Calculated properties

compound; symmetry; system; functional; remark; result
θ-aluminium oxide; -; vacancy-mediated C diffusion on the O sublattice, path: the lowest for long-range travel along one line, charge -2; r2SCAN meta-GGA; "a rival form or path lies close; not checked against measurements"; "migration volume (positive if pressure raises the barrier) -3.1 Å3; slope of migration energy vs. tensile biaxial strain in the (001) plane 242 meV/%; change in migration barrier per unit tensile strain, uniaxial stress along [100] 191 meV/%"
clean m-HfO2(-111); -; "surface Hf atom (bonded to 6 O, and to Cl of the adsorbate; 1.4 Å below the adsorbate-free surface's top heavy atom; one of 4 alike) beside reacted WCl6 (split into Cl5W (on Hf and O) and Cl (on Hf)), adsorption density 0.76 nm⁻²"; r²SCAN ΔSCF on r²SCAN+rVV10 geometries; "its lab check passed, but had no case like this; other products may be lower; less sure for a transition metal in a compound"; "Hf 4f7/2 binding energy shift relative to the substrate peak -0.03 eV; initial-state part of BE(Hf 4f7/2) − BE(substrate Hf 4f7/2) -0.01 eV; Hf 4f7/2 final-state shift vs. the substrate line -0.02 eV"
reaction Co(acac)3* → Co(CH3C(O)CHC(CH2)O)(acac)2* + H* on Si-terminated CoSi2(111) precovered with 4.0 CH3 per nm²; -; 1.49 nm² cell, acac: acetylacetonate; RPBE//rev-vdW-DF2; -; E_TS − E(gas-phase reactant) 2.55 eV
ruthenium oxide; P4_2/mnm, No. 136; N_i center, lowest-energy site, kick-out configuration with N on the O site, N coordinated by 1 O, host O displaced from lattice sites; r2SCAN meta-GGA; run without spin, though r2SCAN would give the crystal moments; "Bader charge on N -0.24 e; N Bader volume 8.2 Å3"
bare (111)-oriented iridium surface; -; "Cl atom (bonded to Nb, and to Ir of the surface; one of 4 alike) of intact adsorbed NbCl5, adsorption density 0.98 nm⁻²"; r²SCAN on r²SCAN+rVV10 geometries; -; "Q_Bader of Cl (ground state) -0.45 e; Bader atomic charge q(Cl) in the core-hole final state, hole charge counted 0.01 e; gain in QTAIM electron population of the adsorbate due to the core hole (exaggerates the charge transfer) 0.68; initial-state Cl 2p3/2 CLS range over like atoms (max − min) 0.29 eV"
ScN; Fm-3m; in tension along [110], other stresses relaxed; r2SCAN meta-GGA; past the first instability in r2SCAN; "bond distance r_Sc–N (bond with the largest elongation, ε_tensile = 7.5%) 2.329 Å; bond distance r_Sc–N (bond with the largest elongation, ε_tensile = 10%) 2.359 Å; bond distance r_Sc–N (bond with the largest elongation, ε_tensile = 12.5%) 2.389 Å; bond distance r_Sc–N (bond with the largest elongation, ε_tensile = 15%) 2.421 Å; bond distance r_Sc–N (bond with the largest elongation, ε_tensile = 17.5%) 2.453 Å; bond distance r_Sc–N (bond with the largest elongation, ε_tensile = 20%) 2.486 Å"
Cl elimination, SiCl3OCH(CH2N(CH3)2)(CH3)* → SiCl2OCH(CH2N(CH3)2)(CH3)* + Cl*, on Ni/Si-terminated NiSi(010) (b < a < c axis convention); -; -; r²SCAN+rVV10//rev-vdW-DF2; "the same calculation in rev-vdW-DF2 missed its lab check; the surface itself rearranges; it probably has a faster way to split; DFT didn't follow the whole path"; "forward barrier E_a,fwd, referenced to the adsorbed reactant 0.70 eV; E_TS − E(gas-phase reactant) -0.95 eV"
amorphous InGaZnO_x (In/Ga/Zn molar ratio 5/1/3); -; O atom (neighbours Ga at 1.82 Å (which has 4 O), Zn at 1.94 Å (4 O), Zn at 2.10 Å (5 O)), pristine, quenched model 5, 1 eV broadening, energies calibrated against the measured ZnO peak; r²SCAN with half a core hole; "such values missed their lab check; a learned potential made the glass"; "O K-edge XANES onset energy at σ = 0.25 Mb 531.79 eV; centre of gravity of the oxygen K-edge X-ray absorption spectrum over 528–548 eV 538.57 eV; energy of the 1st of 3 peaks in the oxygen K-edge X-ray absorption spectrum 535.1 eV; energy position of oxygen K-edge XANES peak 2 of 3 537.3 eV; O K-edge XAS peak energy E_peak (3rd of 3) 539.4 eV"
gaseous CFBr2; -; name: dibromofluoromethyl radical; G0W0@ωB97X-D3(BJ)//ωB97X-D3(BJ); not checked against measurements; "binding energy of occupied level 7, counted from the highest, with levels of like energy grouped 13.2 eV; binding energy of occupied level 8, counted from the highest, with levels of like energy grouped 13.6 eV; binding energy of occupied level 9, counted from the highest, with levels of like energy grouped 13.9 eV; binding energy of occupied level 10, counted from the highest, with levels of like energy grouped 16.8 eV; binding energy of occupied level 11, counted from the highest, with levels of like energy grouped 17.4 eV; binding energy of occupied level 12, counted from the highest, with levels of like energy grouped 17.8 eV"
wurtzite GaN; P63mc; Ca on Ga's site next to a vacancy of Ga, net spin 1 μB at charge -1 and 2 μB at charge -2, in a metastable form at charge -2; HSE06 hybrid DFT; "one charge is never the lowest (negative U); the pair isn't bound at some charges; such values missed their lab check"; "lattice relaxation energy in charge state -1, starting from the relaxed structure of charge state -2 0.98 eV; S (q = -1, from the q = -2 geometry) 34; ħΩ (charge -1, -1/-2 configuration coordinate) 26 meV; ħΩ (charge -2, -1/-2 configuration coordinate) 28 meV; emission bandwidth at 0 K for hole capture by a center of charge -2 0.43 eV"
atomic H adsorbed on Al-terminated Al3Ta(110) precovered with 17.2 H per nm²; -; slab cell with a surface area of 1.4 nm²; r²SCAN+rVV10//rev-vdW-DF2; "the same calculation in rev-vdW-DF2 missed its lab check on clean surfaces; the surface itself rearranges; the search may have missed a lower arrangement of the layer; may include a further rebuilding of the surface"; "formation energy E_f with respect to gaseous H2 -0.16 eV; E_ads − E_ads(clean surface), positive if weaker -0.21 eV"
Co substituting for Ru at the Σ7 (321)[-111] symmetric tilt grain boundary in CsCl-type RuAl; -; Γ = 1/1.00 atoms/nm²; DFT (PBEsol); not checked against measurements; change in Griffith work of interfacial separation per solute atom (Rice-Wang, negative if embrittling), solute at the energetically preferred site on either fracture surface 0.19 eV
low quartz (silicon dioxide); -; Hf_Si-Zr_Si pair, energetically preferred configuration in each charge state; r2SCAN meta-GGA; "the supercell may bias an open shell's anisotropy; depends on the cell's size; not checked against measurements"; "formation energy shift per percent of tensile biaxial (001) strain, q = +1, at E_F = E_V -100 meV/%; rate of change of the formation energy with uniaxial-stress tensile strain along [100], q = +1, Fermi energy at the valence band edge, lowest value over orientations -77 meV/%; strain coefficient of the formation energy (tension positive) for uniaxial loading along [100] with free lateral relaxation, most positive over orientations, charge +1, Fermi level at E_V -2 meV/%"
titanium; P6_3/mmc, No. 194; gallium on a titanium site at an I2-type (0001) stacking fault; RPBE on r²SCAN geometries; not checked against measurements; segregation energy at the site closest to the fault plane (negative = bound) -0.236 eV
Ge(110) with a monolayer of H (one on each outermost Ge atom); -; "etch step (*Ge)Ge(OH)3 + H2O(g) + NH3(g) → *GeH + Ge(OH)4(g) + NH3(g) (H2O breaking the last Ge-Ge back bond, with NH3 as the proton's relay; once the site has reacted with 2 H2O), A_cell = 1.36 nm²"; HSE06-D3(BJ)//r²SCAN+rVV10; not checked against measurements; co-adsorption energy of the two reactant molecules (negative if bound) -0.98 eV
H abstraction from NH3* to give NH2* and H* on Ru(10-15) bearing 1.8 PhEt per nm²; -; 1.69 nm² cell, PhEt: ethylbenzene; rev-vdW-DF2; "this method missed its lab check on clean surfaces' barriers; the clean surface's cell may differ in width"; ΔΔE_TS (covered − clean, each vs. gas phase) 0.60 eV